DFT results

a-SiO2 slab carrying 1.4 free OH per nm² of surface, etch step (*O)SiF3 + HF(g) + HF(g) → *OH + HF(g) + SiF4(g) (HF breaking the last Si-O back bond, with a second HF as the proton's relay; once the site has reacted with 2 HF), Si site with initial Si-F bond lengths of 1.56, 1.57 and 1.58 Å and Si-O of 1.59 Å, cleavage of the 1.59 Å bond, 1.45 nm² surface cell by rev-vdW-DF2//r²SCAN+rVV10 (remark: not checked against measurements; one patch of a glass that a learned potential made; one site of one small amorphous model; the surface is metastable, as it has a lower form) → ΔE_ads of the co-adsorbed reactant pair (negative if favorable) -1.21 eV, ΔE (separated reactants → separated products) -0.07 eV, reaction energy from separated reactants to separated products at the most favorable site found -0.15 eV, reaction energy ΔEr (free reactants to adsorbed products, desorption excluded) -0.93 eV, ΔE for desorbing both volatile reaction products 0.87 eV
amorphous Si3N4 with NH2 and NH surface densities of 4.3 and 4.3 nm⁻², etch step (*N)2SiF2 + HF(g) + H2O(g) → (*N)SiF3 + *NH + H2O(g) (HF breaking the Si-N back bond, with H2O as the proton's relay; once the site has reacted with 1 HF), 1.16 nm² slab cell, reaction at the Si with starting bonds of 1.59 and 1.61 Å to F and 1.73 and 1.75 Å to N, of which the 1.73 Å one is cleaved by r²SCAN+rVV10 (remark: not checked against measurements; a proton is already shared or passed in the adsorbed state; one patch of a glass that a learned potential made; one site of one small amorphous model; the surface is metastable, as it has a lower form) → ΔE_ads of the co-adsorbed reactant pair (negative if favorable) -1.33 eV